First-principles data

* AuCaSrSi3 (Fmmm), neutral V_Ca defect, 24-atom supercell: rev-vdW-DF2 density of states N(E) averaged over approximately E_F ± 0.4 eV 0.298 states/eV per atom